Calculated properties

- tetragonal (P42/nmc) ZrO2 with Mg on 6.25% of the cation sites and compensating vacancies on 3.12% of the O sites, clamped to the polar phase's (001) plane at -2% biaxial strain, in its own lowest orientation, one quasi-random Zr30Mg2O62 cell: r2SCAN (remark: not checked against measurements) orientationally averaged ε_∞ 4.92
- amorphous 2:1:3 indium-gallium-zinc oxide, In atom (bonded to 4 O and 1 H; to 5 O without the defect; 1.79 Å from the defect) at an O vacancy holding one H (charge +1; as H on metal; the missing O was bonded to 2 In and 2 Zn; nearest metals In at 1.9 Å, Zn at 1.9 Å, In at 2.4 Å, Zn at 2.4 Å and Zn at 3.7 Å): HSE06 on r2SCAN geometries (remark: such values missed their lab check, which had only other elements; a learned potential made the glass) ¹¹⁵In nuclear quadrupole coupling constant (C_Q) -283 MHz
- near-interface N dangling bond back-bonded to three Ga for SiO2 on polar GaN faces, 1.0 Å into the GaN from interface 2, the N face, (000-1), of GaN against SiO2, total charge 0, reaction: N• + H2 → N-H + H: HISS (remark: one path at one site in one model; the products have a lower arrangement; not checked against measurements) relative energy of the final state (zero: separated neutral dangling bond and H2 gas molecule) 0.13 eV
- near-interface V_N in a pseudomorphic Al0.25Ga0.75N/GaN(0001) heterostructure, 6.2 Å inside GaN from its N-polar (000-1) interface with Al0.25Ga0.75N (interface 2), bonded to 4 Ga: HSE06 (remark: one site in one model; shallow levels aren't counted) preferred charge state in the p-type limit (Fermi level at the GaN VBM) 3 e, equilibrium charge state with E_F at the conduction band edge of GaN -1 e
- non-crystalline In-Ga oxide of metal composition In:Ga = 1:2, O atom (bonded to 2 In and 1 Ga; 3.68 Å from the defect) at an O vacancy (charge 0; the missing O was bonded to 1 In and 2 Ga; nearest metals Ga at 1.4 Å, Ga at 2.0 Å, In at 2.1 Å, Ga at 3.4 Å and Ga at 3.4 Å): LAK on r2SCAN geometries (remark: such values missed their lab check; a learned potential made the glass) nuclear quadrupole coupling constant C_Q of ¹⁷O 6.02 MHz
- Si3N4 capped with SiO2, Si atom (bonded to 4 N at 1.69 to 2.03 Å; 2.9 Å from the defect's centre; 5.2 Å into the amorphous Si3N4 from the interface) at an N vacancy (charge +1; 5.8 Å into the amorphous Si3N4 from the interface) in a stack: PBEsol ΔSCF on HSE06 geometries (remark: atoms' shifts narrowly missed their lab check; one small model of the interface; atoms move off their sites; the frozen core made Si's shifts 12% too large in test molecules) Si 2p core-level shift (CLS) referenced to the same atom in the defect-free cell 0.53 eV, initial-state part of the defect-induced Si 2p BE shift (same atom, with vs. without the defect) 0.66 eV, final-state (screening) contribution to the Si 2p binding energy shift relative to the same atom in the defect-free structure -0.13 eV
- amorphous 1:3:2 indium-gallium-zinc oxide, O atom (bonded to 1 In, 1 Ga and 1 Zn; 3.21 Å from the defect) (the higher in coupling of 2 such) at an O vacancy (charge +2; the missing O was bonded to 2 Ga and 1 Zn; nearest metals Ga at 2.3 Å, Zn at 2.7 Å, Ga at 3.2 Å, Ga at 3.4 Å and Zn at 3.5 Å): LAK on r2SCAN geometries (remark: such values missed their lab check; a learned potential made the glass) nuclear quadrupole coupling constant C_Q of ¹⁷O 6.07 MHz
- Mo (Im-3m), H-N pair (interstitial H and interstitial N), 108-atom host supercell: r2SCAN (remark: not checked against measurements; the interaction reaches far, so further shells and periodic images may matter) binding energy of the lowest-energy configuration found (positive = attractive) 0.094 eV
- non-crystalline In-Zn oxide of metal composition In:Zn = 1:2, H atom (of a hydroxyl; nearest O at 0.980 and 1.80 Å; its O has In at 2.09 Å (which has 5 O), In at 2.17 Å (6 O)) at interstitial H (charge +1; as a hydroxyl; nearest metals Zn at 2.3 Å, In at 2.6 Å, In at 2.8 Å, In at 2.9 Å and Zn at 3.2 Å): r2SCAN (remark: such values missed their lab check, which had only other elements; a learned potential made the glass) ²H quadrupole coupling constant C_Q 0.243 MHz, η (EFG) 0.10
- transfer of the CH3NC(CH3)NCH2 ligand from adsorbed Co(CH3NC(CH3)NCH2) to the Co(0001) surface, giving Co* and CH3NC(CH3)NCH2*: optB88-vdW//rev-vdW-DF2 (remark: this method puts whole depositions too far uphill) reaction energy relative to isolated adsorbed species, without coadsorbate interactions 0.23 eV
- wurtzite CdSe (P63mc), N in an interstitial position, using elemental reference phases for the atomic chemical potentials: HSE06 (remark: a lower state may be missing; not checked against measurements) E_form (E_F at midgap) 3.91 eV, most stable charge state with the Fermi level at midgap 1 e, charge-state +1 formation energy (E_F at the VB maximum) 3.12 eV, charge-state 0 formation energy (E_F at the VB maximum) 4.02 eV, charge-state -1 formation energy (E_F at the VB maximum) 5.58 eV
- Rh3Nb (P63/mmc): PBEsol (remark: not checked against measurements) Sharvin conductance per unit area through the (0001) plane 0.820 ×10¹⁵ S/m², Sharvin conductance per unit area through the (10-10) plane 0.743 ×10¹⁵ S/m², Sharvin conductance per unit area through the (11-20) plane 0.738 ×10¹⁵ S/m², Sharvin conductance per unit area through the (10-11) plane 0.869 ×10¹⁵ S/m², orientation-averaged ballistic conductance per unit area 0.819 ×10¹⁵ S/m²